## zircon-type scandium vanadate
DFT (r2SCAN) results
density: 3.78 g/cm^3
energy relative to the most stable decomposition products: -55 meV per atom
atomization energy per atom: 6.47 eV per atom
experiment: density = 3600 kg/m³

## Rb$_{3}$Cu$_{3}$P$_{2}$ in R$\bar{3}$m
DFT (r2SCAN) results
density: 4.12 g/cm^3
energy relative to the most stable decomposition products: -40 meV per atom
atomization energy per atom: 2.97 eV per atom

## MgMn2N2 in C2/m
r2SCAN+rVV10 results
density: 5.03 g/cm^3
energy relative to the most stable decomposition products: 65 meV per atom
atomization energy per atom: 4.35 eV per atom
density of states at the Fermi level: 0.31 per eV per atom

## KBeSb in P$\bar{6}$m2
DFT (r2SCAN) results
density: 3.39 g/cm^3
energy relative to the most stable decomposition products: 28 meV per atom
atomization energy per atom: 2.76 eV per atom

## Mn$_{3}$F$_{8}$ in C2/m
r2SCAN+U results
density: 3.56 g/cm^3
energy relative to the most stable decomposition products: 14 meV per atom

## LaPtSb in P6$_{3}$mc
DFT (r2SCAN) results
density: 9.87 g/cm^3
energy relative to the most stable decomposition products: -98 meV per atom
density of states at the Fermi level: 0.21 per eV per atom

## BaIn$_{2}$Te$_{4}$ in Cccm
r2SCAN+rVV10 results
density: 5.51 g/cm^3
energy relative to the most stable decomposition products: -57 meV per atom
atomization energy per atom: 3.46 eV per atom

## OsSbS in P21/c
vdW-DF3-opt2 results
density: 10.16 g/cm^3
energy relative to the most stable decomposition products: -37 meV per atom
experiment: density = 10.35 g/cm³ (arsenopyrite type, 298 K, X-ray density)

## K$_{3}$AlP$_{2}$ in Ibam
DFT (r2SCAN) results
density: 1.98 g/cm^3
energy relative to the most stable decomposition products: -32 meV per atom
atomization energy per atom: 2.79 eV per atom

## RbMo2F7 (rubidium molybdenum fluoride) in Fm-3m
r2SCAN+U results
density: 4.82 g/cm^3
energy relative to the most stable decomposition products: 291 meV per atom

## antiferrodistortive STO
DFT (r2SCAN) results
density: 5.11 g/cm^3
energy relative to the most stable decomposition products: -47 meV per atom
atomization energy per atom: 6.45 eV per atom
experiment: SrTiO3 (Pm-3m): density = 5.117 g/cm³ (single crystal)

## FeSi in Pm-3m
DFT (r2SCAN) results
density: 6.87 g/cm^3
energy relative to the most stable decomposition products: 6 meV per atom
atomization energy per atom: 4.94 eV per atom
density of states at the Fermi level: 0.13 per eV per atom
experiment: FeSi (cubic, P213): density = 6.1 g/cm³ (298 K)

## Y$_{5}$Rh$_{9}$Al$_{2}$B$_{2}$ in R$\bar{3}$m
DFT (r2SCAN) results
density: 8.24 g/cm^3
energy relative to the most stable decomposition products: -3 meV per atom
atomization energy per atom: 5.87 eV per atom
density of states at the Fermi level: 0.29 per eV per atom

## Ba$_{2}$TiO$_{4}$ (barium orthotitanate) in Cmcm
DFT (r2SCAN) results
density: 5.96 g/cm^3
energy relative to the most stable decomposition products: 15 meV per atom
atomization energy per atom: 6.15 eV per atom
experiment: Ba2TiO4 (P21/c): density = 5.3 g/cm³ (pycnometric)

## TiFeBN in Cmcm
DFT (r2SCAN) results
density: 6.07 g/cm^3
energy relative to the most stable decomposition products: 80 meV per atom
atomization energy per atom: 6.16 eV per atom
density of states at the Fermi level: 0.19 per eV per atom

## AlHfTaO$_{6}$ in P$\bar{3}$1c
DFT-PBE results
density: 8.12 g/cm^3
atomization energy per atom: 7.06 eV per atom

## BaZrF$_{6}$ (barium hexafluorozirconate) in R$\bar{3}$
DFT-PBE results
density: 4.43 g/cm^3
energy relative to the most stable decomposition products: 26 meV per atom
atomization energy per atom: 5.70 eV per atom

## LiCaFeF$_{6}$ in P312
r2SCAN+U results
density: 3.24 g/cm^3

## Fe$_{2}$VSn in I4/mmm
DFT-PBE results
density: 8.59 g/cm^3
energy relative to the most stable decomposition products: 75 meV per atom
atomization energy per atom: 4.63 eV per atom
density of states at the Fermi level: 0.51 per eV per atom

## RhTe$_{6}$Br$_{3}$ in R$\bar{3}$c
DFT-PBE results
density: 5.23 g/cm^3
energy relative to the most stable decomposition products: -51 meV per atom
atomization energy per atom: 2.76 eV per atom

## Na$_{2}$Li$_{2}$PbO$_{4}$ in Cmcm
DFT (r2SCAN) results
density: 4.65 g/cm^3
energy relative to the most stable decomposition products: 92 meV per atom
atomization energy per atom: 3.72 eV per atom

## MgHgMoO$_{4}$ in F$\bar{4}$3m
DFT (r2SCAN) results
density: 4.08 g/cm^3
energy relative to the most stable decomposition products: 77 meV per atom
atomization energy per atom: 4.80 eV per atom

## orthorhombic barium iodide in Pnma, no spin
DFT-PBE results
density: 4.92 g/cm^3
atomization energy per atom: 3.32 eV per atom
experiment: BaI2 (Pnma): cohesive energy = 237 kcal/mol; BaI2 (orthorhombic, Pnma): density = 5.15 g/cm³ (298 K)

## LaLuS3 in Cmcm
r2SCAN+rVV10 results
density: 5.83 g/cm^3
energy relative to the most stable decomposition products: -11 meV per atom
atomization energy per atom: 6.08 eV per atom